Computed values

Within DFT-HSE06, interstitial H near the interface of amorphous ZrO2 on amorphous Al2O3 (0.6 Å into the amorphous Al2O3 from interface 1, bonded to 1 O at charge +1, bonded to 1 Al + 1 Zr at charge -1) (remark: one site in one model; shallow levels aren't counted) is found to have a stable charge with the Fermi level at the VBM of amorphous ZrO2 of 1 e and a stable charge with the Fermi level at the CBM of amorphous ZrO2 of -1 e.